Computed values

| Formula | Space group | Case | Theory | Remark | Result |
|---|---|---|---|---|---|
| orthorhombic AuBaLaSe₂Te | Cmcm | holes | HSE06+SOC | - | Seebeck coefficient (1e+18 cm⁻³ doping, 900 K) 618 μV K⁻¹; Seebeck coefficient (1e+19 cm⁻³ doping, 900 K) 420 μV K⁻¹; Seebeck coefficient (1e+20 cm⁻³ doping, 900 K) 229 μV K⁻¹; Seebeck coefficient (1e+21 cm⁻³ doping, 900 K) 80 μV K⁻¹ |
| HoAuSn | F-43m | holes | r²SCAN+SOC | The undoped crystal's own electrons and holes change the coefficient by 10 μV/K or more up to 10²⁰ per cm³ at 300 K, up to 10²⁰ at 600 K and up to 10²⁰ at 900 K, and the second set's often at heavier doping and lower temperature too. Those values, of which some even have their sign reversed, hang on the overlap, and on giving electrons and holes the same relaxation time. r2SCAN can close a real gap. In the DFT code and without spin-orbit coupling, HSE06 gives these bands a gap of 0.21 eV | Seebeck coefficient (1e+18 cm⁻³ doping, 900 K) -44 μV K⁻¹; Seebeck coefficient (1e+19 cm⁻³ doping, 900 K) -38 μV K⁻¹; Seebeck coefficient (1e+20 cm⁻³ doping, 900 K) 15 μV K⁻¹; Seebeck coefficient (1e+21 cm⁻³ doping, 900 K) 70 μV K⁻¹ |
| rhombohedral C₃N₆Sc₂ | R-3c | holes | HSE06+SOC | - | Seebeck coefficient (1e+18 cm⁻³ doping, 900 K) 855 μV K⁻¹; Seebeck coefficient (1e+19 cm⁻³ doping, 900 K) 657 μV K⁻¹; Seebeck coefficient (1e+20 cm⁻³ doping, 900 K) 458 μV K⁻¹; Seebeck coefficient (1e+21 cm⁻³ doping, 900 K) 259 μV K⁻¹ |
| rhombohedral O₆RhScSr₃ | R-3c | holes | r²SCAN+SOC | - | Seebeck coefficient (1e+18 cm⁻³ doping, 900 K) 830 μV K⁻¹; Seebeck coefficient (1e+19 cm⁻³ doping, 900 K) 631 μV K⁻¹; Seebeck coefficient (1e+20 cm⁻³ doping, 900 K) 433 μV K⁻¹; Seebeck coefficient (1e+21 cm⁻³ doping, 900 K) 237 μV K⁻¹ |
| perovskite NO₂SrTa | I4/mcm | electrons | r²SCAN+SOC | The undoped crystal's own electrons and holes change the coefficient by 10 μV/K or more up to 10¹⁸ per cm³ at 900 K, and the second set's often at heavier doping and lower temperature too. Those values hang on the gap, and on giving electrons and holes the same relaxation time. r2SCAN usually makes a gap too narrow. HSE06 gives these bands a gap of 1.94 eV | Seebeck coefficient (1e+18 cm⁻³ doping, 900 K) -681 μV K⁻¹; Seebeck coefficient (1e+19 cm⁻³ doping, 900 K) -508 μV K⁻¹; Seebeck coefficient (1e+20 cm⁻³ doping, 900 K) -314 μV K⁻¹; Seebeck coefficient (1e+21 cm⁻³ doping, 900 K) -134 μV K⁻¹ |
| monoclinic Bi₄S₅Se | C2/m | holes | HSE06+SOC | - | Seebeck coefficient (1e+18 cm⁻³ doping, 900 K) -220 μV K⁻¹; Seebeck coefficient (1e+19 cm⁻³ doping, 900 K) -142 μV K⁻¹; Seebeck coefficient (1e+20 cm⁻³ doping, 900 K) 307 μV K⁻¹; Seebeck coefficient (1e+21 cm⁻³ doping, 900 K) 188 μV K⁻¹ |
| tetragonal Cu₄Sn₂Sr | I4/mcm | electrons | r²SCAN+SOC | The undoped crystal's own electrons and holes change the coefficient by 10 μV/K or more up to 10²¹ per cm³ at 300 K, up to 10²¹ at 600 K and up to 10²¹ at 900 K, and the second set's often at heavier doping and lower temperature too. Those values, of which some even have their sign reversed, hang on the overlap, and on giving electrons and holes the same relaxation time. r2SCAN can close a real gap | Seebeck coefficient (1e+18 cm⁻³ doping, 900 K) -4 μV K⁻¹; Seebeck coefficient (1e+19 cm⁻³ doping, 900 K) -4 μV K⁻¹; Seebeck coefficient (1e+20 cm⁻³ doping, 900 K) -3 μV K⁻¹; Seebeck coefficient (1e+21 cm⁻³ doping, 900 K) 0 μV K⁻¹ |
| cubic SeZn | - | electrons | r²SCAN+SOC | - | Seebeck coefficient (1e+18 cm⁻³ doping, 900 K) -378 μV K⁻¹; Seebeck coefficient (1e+19 cm⁻³ doping, 900 K) -192 μV K⁻¹; Seebeck coefficient (1e+20 cm⁻³ doping, 900 K) -66 μV K⁻¹ |